LiV₂O₄ spinel by r2SCAN+U -> largest atom-resolved magnetic moment 1.19 μ_B, magnetisation μ_0M 0.50 T, absolute spin polarisation at the Fermi level 100 %, magnetic energy difference ΔE = E_other − E_FM (lowest-energy other order) 19.2 meV per magnetic atom
C5 Ta4 V1 (I4/mmm, #139) by r2SCAN -> largest atom-resolved magnetic moment 0.98 μ_B, magnetisation μ_0M 0.00 T, absolute spin polarisation at the Fermi level 0.0 %, magnetic energy difference ΔE = E_other − E_FM (lowest-energy other order) -67 meV per magnetic atom
O3 Sb1 V1 (Pnma, #62) by r2SCAN+U -> largest atom-resolved magnetic moment 1.59 μ_B, magnetisation μ_0M 0.40 T, magnetic energy difference ΔE = E_other − E_FM (lowest-energy other order) 1 meV per magnetic atom
Ag1 Cu1 F5 (P-1, #2) by HSE06 -> largest atom-resolved magnetic moment 1.25 μ_B, magnetisation μ_0M 0.00 T
O7 P2 V1 (P-1, #2) by PBE -> largest atom-resolved magnetic moment 0.75 μ_B, magnetisation μ_0M 0.09 T, magnetic energy difference ΔE = E_other − E_FM (lowest-energy other order) 0.0 meV per magnetic atom
F4 Mn1 Na1 (I4₁md, #109) by r2SCAN+U -> largest atom-resolved magnetic moment 3.27 μ_B, magnetisation μ_0M 0.60 T, magnetic energy difference ΔE = E_other − E_FM (lowest-energy other order) 3 meV per magnetic atom; vs observed: F4 Mn1 Na1 (P21/c): ordered moment = 3.52 μB (for Mn, neutron diffraction)
Be1 F9 Ni2 (P1, #1) by r2SCAN+U -> largest atom-resolved magnetic moment 0.97 μ_B, magnetisation μ_0M 0.09 T
Au1 F7 V1 (Pm, #6) by r2SCAN+U -> largest atom-resolved magnetic moment 0.29 μ_B, magnetisation μ_0M 0.00 T, magnetic energy difference ΔE = E_other − E_FM (lowest-energy other order) -14.6 meV per magnetic atom
Mn2 N1 O1 (Cm, #8) by r2SCAN+rVV10 -> largest atom-resolved magnetic moment 3.66 μ_B, magnetisation μ_0M 0.00 T, absolute spin polarisation at the Fermi level 0.0 %, magnetic energy difference ΔE = E_other − E_FM (lowest-energy other order) -177.7 meV per magnetic atom
Br1 Cl2 Cr1 Rb1 (Ibam, #72) by r2SCAN+U+rVV10 -> largest atom-resolved magnetic moment 3.51 μ_B, magnetisation μ_0M 0.36 T, absolute spin polarisation at the Fermi level 100 %, magnetic energy difference ΔE = E_other − E_FM (lowest-energy other order) 31.8 meV per magnetic atom
CsVI3 (P63/mmc) by r2SCAN+U+rVV10 -> largest atom-resolved magnetic moment 2.66 μ_B, magnetisation μ_0M 0.00 T, magnetic energy difference ΔE = E_other − E_FM (lowest-energy other order) -61 meV per magnetic atom; vs observed: ordered moment = 1.6 μB (CsNiCl3 type, for V, extrapolated to 0 K)
Cu3 Mg2 O6 (C2/m, #12) by r2SCAN -> largest atom-resolved magnetic moment 0.63 μ_B, magnetisation μ_0M 0.00 T, magnetic energy difference ΔE = E_other − E_FM (lowest-energy other order) -19.7 meV per magnetic atom
Mg1 Tb2 (I4/mmm, #139) by PBE (remark: 4f moments left out) -> largest atom-resolved magnetic moment 0.09 μ_B, magnetisation μ_0M 0.04 T, absolute spin polarisation at the Fermi level 4 %, magnetic energy difference ΔE = E_other − E_FM (lowest-energy other order) 1 meV per magnetic atom
Hf1 Si1 Y1 (I4/mmm, #139) by r2SCAN -> largest atom-resolved magnetic moment 0.27 μ_B, magnetisation μ_0M 0.19 T, absolute spin polarisation at the Fermi level 10 %, magnetic energy difference ΔE = E_other − E_FM (lowest-energy other order) 15 meV per magnetic atom
Co1 H1 Ni3 (Pm-3m, #221) by r2SCAN -> largest atom-resolved magnetic moment 2.23 μ_B, magnetisation μ_0M 0.00 T, absolute spin polarisation at the Fermi level 0.0 %, magnetic energy difference ΔE = E_other − E_FM (lowest-energy other order) -27 meV per magnetic atom
Th2FeAl4Ge2 (I4/mmm) by r2SCAN -> largest atom-resolved magnetic moment 0.61 μ_B, magnetisation μ_0M 0.00 T, absolute spin polarisation at the Fermi level 0.0 %, magnetic energy difference ΔE = E_other − E_FM (lowest-energy other order) -7 meV per magnetic atom
Fe1 Mn1 O2 (I-42d, #122) by r2SCAN+U -> largest atom-resolved magnetic moment 4.00 μ_B, magnetisation μ_0M 0.23 T, magnetic energy difference ΔE = E_other − E_FM (lowest-energy other order) -169 meV per magnetic atom
CaMn(CO3)2 (P21/c) by r2SCAN+U -> largest atom-resolved magnetic moment 4.26 μ_B, magnetisation μ_0M 0.00 T, magnetic energy difference ΔE = E_other − E_FM (lowest-energy other order) -6 meV per magnetic atom
As1 K1 Mn4 S3 (Amm2, #38) by r2SCANh -> largest atom-resolved magnetic moment 4.11 μ_B, magnetisation μ_0M 0.00 T, magnetic energy difference ΔE = E_other − E_FM (lowest-energy other order) -369 meV per magnetic atom
YMn4Fe8 (Fmm2) by r2SCAN -> largest atom-resolved magnetic moment 3.61 μ_B, magnetisation μ_0M 1.25 T, absolute spin polarisation at the Fermi level 31 %, magnetic energy difference ΔE = E_other − E_FM (lowest-energy other order) -84 meV per magnetic atom
Eu4 Mn1 S5 (I4/m, #87) by PBE -> largest atom-resolved magnetic moment 6.67 μ_B, magnetisation μ_0M 1.14 T, absolute spin polarisation at the Fermi level 100 %, magnetic energy difference ΔE = E_other − E_FM (lowest-energy other order) -66 meV per magnetic atom
NiAs-type VTe (P6₃/mmc, #194) by PBE -> largest atom-resolved magnetic moment 2.15 μ_B, magnetisation μ_0M 0.00 T, absolute spin polarisation at the Fermi level 0.0 %, magnetic energy difference ΔE = E_other − E_FM (lowest-energy other order) -192 meV per magnetic atom
K4Cr3O6Cl7 (C2/m) by r2SCAN -> largest atom-resolved magnetic moment 2.35 μ_B, magnetisation μ_0M 0.07 T, magnetic energy difference ΔE = E_other − E_FM (lowest-energy other order) 0.0 meV per magnetic atom
Ni1 O6 Pb2 Te1 (C2/m, #12) by r2SCAN -> largest atom-resolved magnetic moment 1.66 μ_B, magnetisation μ_0M 0.00 T, magnetic energy difference ΔE = E_other − E_FM (lowest-energy other order) -32 meV per magnetic atom